Within PBEsol, magnesium-doped HfO2 in the polar Pca2_1 phase, Mg on 6.25% of cation sites with compensating V_O on 3.12% of O sites ((111) film at 0% biaxial strain, one quasi-random Hf30Mg2O62 cell, single domain, axis 1 the long one and 3 along the polarization as counted from fluorite) (remark: not checked against measurements) is found to have an elastic constant C11 of 355 GPa, an elastic constant C22 of 373 GPa, an elastic constant C33 of 383 GPa, an elastic constant C23 of 128 GPa, an elastic constant C13 of 111 GPa and an elastic constant C12 of 140 GPa.
wurtzite Al0.75Sc0.25N with 16.7% La on the cation sublattice ((0001) film at -1% biaxial strain, one quasi-random Al28Sc12La8N48 cell, single domain) was studied in r²SCAN+rVV10 (remark: not checked against measurements), where its elastic constant C11 equals 221 GPa, its elastic constant C12 equals 134 GPa, its elastic constant C13 equals 117 GPa, its elastic constant C33 equals 232 GPa and its elastic constant C44 equals 59 GPa.
Within r²SCAN, wurtzite-structure GaN containing 4.17 at.% calcium and 2.08 at.% niobium relative to total cations (stress-free, one quasi-random Ga45Ca2NbN48 cell, single domain) (remark: not checked against measurements) is found to have an elastic constant C11 of 331 GPa, an elastic constant C12 of 129 GPa, an elastic constant C13 of 100 GPa, an elastic constant C33 of 352 GPa and an elastic constant C44 of 88 GPa.
Within LDA, orthorhombic Pca2_1 Hf0.5Zr0.5O2 with Al and Sc on 6.25% and 6.25% of the cation sites and compensating V_O on 3.12% of the O sites (stress-free, one quasi-random Hf14Zr14Al2Sc2O62 cell, single domain, axis 1 the long one and 3 along the polarization as counted from fluorite) (remark: not checked against measurements; a more distorted form of the stress-free polar phase is lower) is found to have an elastic constant C11 of 367 GPa, an elastic constant C22 of 390 GPa, an elastic constant C33 of 377 GPa, an elastic constant C23 of 133 GPa, an elastic constant C13 of 123 GPa and an elastic constant C12 of 155 GPa.
lanthanum-doped HfO2 in the polar Pca2_1 phase, La on 6.25% of cation sites with compensating V_O on 1.56% of O sites ((001) film at -1% biaxial strain, one quasi-random Hf30La2O63 cell, single domain, axis 1 the long one and 3 along the polarization as counted from fluorite) was studied in PBEsol (remark: not checked against measurements), where its elastic constant C11 equals 387 GPa, its elastic constant C22 equals 366 GPa, its elastic constant C33 equals 379 GPa, its elastic constant C23 equals 133 GPa, its elastic constant C13 equals 126 GPa and its elastic constant C12 equals 160 GPa.
wurtzite-structure AlN containing 16.7 at.% calcium and 16.7 at.% silicon relative to total cations ((0001) film at +3% biaxial strain, one quasi-random Al32Ca8Si8N48 cell, single domain) was studied in r²SCAN+rVV10 (remark: not checked against measurements), where its elastic constant C11 equals 265 GPa, its elastic constant C12 equals 95 GPa, its elastic constant C13 equals 97 GPa, its elastic constant C33 equals 249 GPa and its elastic constant C44 equals 103 GPa.
Within PBEsol, wurtzite-structure AlN containing 4.17 at.% strontium and 4.17 at.% titanium relative to total cations (stress-free, one quasi-random Al44Sr2Ti2N48 cell, single domain) (remark: not checked against measurements) is found to have an elastic constant C11 of 337 GPa, an elastic constant C12 of 135 GPa, an elastic constant C13 of 112 GPa, an elastic constant C33 of 308 GPa and an elastic constant C44 of 99 GPa.
lanthanum-doped ZrO2 in the polar Pca2_1 phase, La on 12.5% of cation sites with compensating V_O on 3.12% of O sites ((111) film at 0% biaxial strain, one quasi-random Zr28La4O62 cell, single domain, axis 1 the long one and 3 along the polarization as counted from fluorite) was studied in r²SCAN+rVV10 (remark: not checked against measurements; the polar phase is strongly distorted), where its elastic constant C11 equals 299 GPa, its elastic constant C22 equals 373 GPa, its elastic constant C33 equals 361 GPa, its elastic constant C23 equals 134 GPa, its elastic constant C13 equals 100 GPa and its elastic constant C12 equals 122 GPa.